At the r²SCAN level, iridium-193 Mössbauer spectra of La3Ir2Ga3 (Cmcm) shows an Ir Mössbauer isomer shift with respect to iridium metal of 1.18 mm/s.

At the r²SCAN level, AgIn(SeO4)2 (R-3) shows a bulk-to-shear modulus ratio of 2.04, a longitudinal sound velocity of 3.67 km/s, a transverse sound velocity of 2.00 km/s, an average elastic wave velocity v_m of 2.23 km/s, a characteristic Debye temperature Θ of 280 K and a minimum lattice thermal conductivity of 0.76 W/(m K).

According to r²SCAN, Tl8HfMo6O24 (C2/m) has a CBM effective mass of 4.90 m0.

At the r²SCAN level, Zr2NbGa (P4/mmm) shows a Zr–Ga nearest-neighbor distance of 2.96 Å and a Zr–Nb nearest-neighbor distance of 2.96 Å.

At the r²SCAN level, Ba2AuZn3 (Fmmm) shows a resistivity–mean free path product along the worst axis of 18.4 ×10⁻¹⁶ Ω m².

At the HSE level, K5Bi2F12 (C2/m) shows a calculated smallest direct band-gap energy E_g,dir of 0.20 eV.

According to r²SCAN, VNiRhGa (I-4m2) has an average volume of vanadium atoms by Bader partitioning of 9.6 Å^3, an average volume of nickel atoms by Bader partitioning of 12.3 Å^3, an average volume of rhodium atoms by Bader partitioning of 17.0 Å^3 and an average volume of gallium atoms by Bader partitioning of 12.2 Å^3.

According to r²SCAN, MnFe14Co (Cmmm) has a Drude plasma frequency of 5.53 eV, a root-mean-square Fermi velocity of 4.89 ×10⁵ m/s, a ρλ of 10.5 ×10⁻¹⁶ Ω m², an ω_p,min of 5.48 eV, a max. plasma freq. of 5.59 eV and an electrical resistivity times electron mean free path (ρ·λ) for transport along the best axis of 9.36 ×10⁻¹⁶ Ω m².